Computed values

MgO4V2 (Cm, no. 8) by r2SCAN+U → shear modulus 68.6 GPa, Young's modulus 183 GPa, Poisson ratio 0.33, density 4.23 g/cm³, hydrostatic bulk modulus 180 GPa, universal anisotropy index 0.69; vs experimental value: MgO4V2 (magnesiocoulsonite, spinel, Fd-3m): density = 4.31 g/cm³ (natural mineral)
AlScZr2 (I4/mmm, no. 139) by r2SCAN → interband ε2 (0.5 eV) 48, interband ε2 (0.75 eV) 40, interband ε2 (1 eV) 38, interband ε2 (1.25 eV) 37, interband ε2 (1.5 eV) 28, interband ε2 (2 eV) 25
Tl2YNpCl8 (P2/m) by r2SCAN+rVV10 → mean electron mass 27.00 m_e
BaGa6Zn (P4/mmm, no. 123) by r2SCAN → elastic constant (C11) 88.3 GPa, elastic constant (C12) 45.1 GPa, elastic constant (C13) 32.4 GPa, elastic constant (C33) 130 GPa, elastic constant (C44) 37.7 GPa, elastic constant (C66) 29.0 GPa
AsBiHg (R3m, no. 160) by r2SCAN+rVV10 → nearest neighbours (Bi–As) 2.79 Å, nearest neighbours (Hg–As) 3.18 Å
Ge6Mg7Sm4 (C2/m, no. 12) by r2SCAN → states at the Fermi level per eV per atom of its element (Sm 5d) 1.09, states at the Fermi level per eV per atom of its element (Ge 4s) 0.017, states at the Fermi level per eV per atom of its element (Ge 4p) 0.20
Sr6RhPd (Amm2) by r2SCAN+rVV10 → interband ε2 (0.5 eV) 54, interband ε2 (0.75 eV) 37, interband ε2 (1 eV) 28, interband ε2 (1.25 eV) 19, interband ε2 (1.5 eV) 16, interband ε2 (2 eV) 9.6
Pb2SbAt (R-3m) by r2SCAN+rVV10 → field gradient Vzz (At) 23.4 ×10²¹ V/m², field gradient's asymmetry (At) 0.00